DFT results

With PBE0-D3(BJ), we obtain for gaseous La(NEt2)3 a minimum La-N distance from the central atom to a ligand of 2.286 Å, a longest La–N coordination distance at the La center of 2.306 Å, a central La atomic charge from intrinsic atomic orbitals of 1.05 e and a q(La) of the central atom from Bader analysis of 2.00 e.